Calculated properties

[PBEsol] AlN(10-10) with 1 ML NH2 atop surface Al and 1 ML H atop surface N (one per site), band of the scissor of NH2 bonded to Al (2 modes per cell) at the reacting site after the step N-H* + Hf(NMe2)4 → N-Hf(NMe2)3* + HNMe2, 0.9 nm² cell (remark: the product may have lower forms): harmonic vibrational frequency (intensity-weighted average) = 1500 1/cm
[r2SCAN] Si-doped monoclinic ZrO2 (P21/c) with 18.8% of cation sites substituted, stress-free, one quasi-random Zr26Si6O64 cell (remark: not checked against measurements; the monoclinic phase is strongly distorted; a more distorted form of the stress-free monoclinic phase is lower): average high-frequency dielectric constant ε_∞ = 4.61
[r2SCAN] an interstitial N2 molecule in amorphous InGaZnO4, at a site beside a void where it rests at charge 0 as an N2 molecule, with N bonded to no metal, and N bonded to no metal, Fermi level at the conduction band minimum, against N2 gas (remark: a learned potential made the glass; not checked against measurements; without dispersion; one site in one model): defect formation energy E^f[X^q] for q = 0 = 0.36 eV
[r²SCAN ΔSCF on r²SCAN+rVV10 geometries] adsorbate-free Mo(110), O atom (bonded to C, and to 2 Mo of the surface; one of 2 alike) of intact adsorbed CoCp(CO)2, coverage 0.89 per nm² (remark: its lab check passed, but had no case like this): O 1s core-level binding energy relative to E_F (calibrated against one experimental peak) = 531.23 eV